| compound | symmetry | functional | remark | result | measured |
|---|---|---|---|---|---|
| Zr2RhGa3 | Cm | DFT-r2SCAN | - | elastic constant C44 62.2 GPa; elastic constant C55 54.4 GPa; elastic constant C66 66.2 GPa; elastic constant C15 2.5 GPa; elastic constant C25 12.4 GPa; elastic constant C35 16.2 GPa | - |
| Cu2AuBr8 | C2/m | r2SCAN+U+rVV10 | - | unsigned on-site spin magnetic moment (Cu, w/ SOC) 0.26 μB; total spin mag. moment incl. SO coupling 0.98 μB per formula unit | - |
| trigonal phosphorus | P-3m1 | r2SCAN+rVV10 | - | ∂Eg/∂p -504 meV/GPa; calculated derivative of the band gap with respect to ln V 8.82 eV; calculated logarithmic volume derivative of the minimum direct bandgap 1.51 eV; bulk modulus B 17.5 GPa | P (black, Cmce): bulk modulus = 30.4 GPa (298 K, isothermal) |
| MgPt4In3 | I4/mmm | DFT-r2SCAN | metallic, and in good metals electrons carry most of the heat | K/μ 4.21; longitudinal sound velocity 3.84 km/s; shear sound velocity 1.63 km/s; average elastic wave velocity vm 1.84 km/s; Debye temperature 213 K; minimum lattice contribution to the thermal conductivity 0.59 W/(m·K) | - |
| PoF4 | I41/amd | DFT-r2SCAN | - | E_form -2.3 eV per atom | - |
| C15H15F2NO3 | P-1 | r2SCAN+rVV10 | - | E_form -0.3 eV per atom | - |
| SrPd2Sn | R-3m | DFT-r2SCAN | - | Fermi-level density of states g(EF) in the presence of SOC 0.50 per eV per atom | - |
| tetragonal UCo2Si2 | I4/mmm | DFT-r2SCAN | - | nearest-neighbour Co–Si distance 2.29 Å; nearest-neighbour U–Co distance 3.05 Å | - |
| rhombohedral Ti3VSb2(PO4)6 | R3 | r2SCAN+U | - | ∂Eg/∂p 8.1 meV/GPa; calculated derivative of the band gap with respect to ln V -0.56 eV; calculated logarithmic volume derivative of the minimum direct bandgap -0.58 eV; d ln M/d ln V 0.06; bulk modulus B 69.7 GPa | - |
| rhombohedral BaSrSeS | R3m | r2SCAN+rVV10 | - | E_form -2.4 eV per atom | - |
| Cd3In2S6 | R3 | DFT-HSE06 | - | calculated minimum direct band gap 2.28 eV; calculated Eg^SOC 2.28 eV | - |
| BaSr4Ag | P21/m | DFT-r2SCAN | - | calculated VBM–CBM gap 0.0 eV | - |
| monoclinic barium cuprate | C2/m | r2SCAN+U | - | atomic volume 22 Å3/atom | - |
| IrPd3In4 | P4/mmm | DFT-r2SCAN | - | atomic volume 17 Å3/atom | - |
| chalcopyrite ZnGeSb2 | - | r2SCAN+rVV10 | - | average partial charge on zinc by Bader partitioning 0.30 e; average partial charge on germanium by Bader partitioning -0.01 e; average partial charge on antimony by Bader partitioning -0.15 e | - |
| orthorhombic LaNiRh | Imma | DFT-r2SCAN | - | Drude plasma energy ħΩ_p 3.38 eV; √⟨v_F²⟩ 3.40 ×10⁵ m/s; interconnect figure of merit ρλ 15.2 ×10⁻¹⁶ Ω m²; minimum plasma frequency 2.97 eV; maximum plasma frequency 3.72 eV; resistivity × MFP along the best axis 13.0 ×10⁻¹⁶ Ω m² | - |
| rhombohedral RaAgF6 | R-3m | DFT-r2SCAN | - | atomic volume 16 Å3/atom | - |
| monoclinic La2Co2Zn | C2/c | DFT-r2SCAN | - | average partial charge on lanthanum by Bader partitioning 1.10 e; average partial charge on cobalt by Bader partitioning -0.83 e; average partial charge on zinc by Bader partitioning -0.53 e | - |
| monoclinic BaPd2In2 | C2/m | DFT-r2SCAN | - | volume-normalized absorption cross section of a small nanosphere in water (400–700 nm) 31 μm²/μm³; volume-normalized absorption cross section of a small nanosphere in water (700–1350 nm) 6.0 μm²/μm³ | - |
| triclinic C9H6Br3N | P-1 | r2SCAN+rVV10 shifted to the HSE06 gap | - | refractive index for 589 nm light polarised at an angle of 25° to the a-axis 1.61; principal refractive index at 589 nm (33° from b) 2.03; refractive index (589 nm, 3° from c) 2.19 | - |
| trigonal Rb3Mg2CdF9 | P-3m1 | r2SCAN shifted to the HSE06 gap | - | lowest photon energy with direct absorption coefficient α_dir ≥ 1 μm⁻¹ 8.09 eV; calculated excess of the optical onset over the energy gap 0.40 eV; lowest photon energy with direct absorption coefficient α_dir ≥ 10 μm⁻¹ 8.46 eV; α_direct at λ = 589 nm 0.00 per μm; theoretical maximum power conversion efficiency of a 0.5 μm thick solar cell from direct absorption 0.0 % | - |
| tetragonal RbCaBr2Cl | P4/mbm | r2SCAN+rVV10 shifted to the HSE06 gap | - | lowest photon energy with direct absorption coefficient α_dir ≥ 1 μm⁻¹ 5.99 eV; calculated excess of the optical onset over the energy gap 0.05 eV; lowest photon energy with direct absorption coefficient α_dir ≥ 10 μm⁻¹ 6.56 eV; α_direct at λ = 589 nm 0.00 per μm; theoretical maximum power conversion efficiency of a 0.5 μm thick solar cell from direct absorption 0.0 % | - |
| monoclinic LaY2Ni4Ga2 | C2/m | DFT-r2SCAN | - | N(EF) 0.67 per eV per atom | - |
| LaRh2GaSi | I4mm | DFT-r2SCAN | - | bulk modulus B0 122 GPa | - |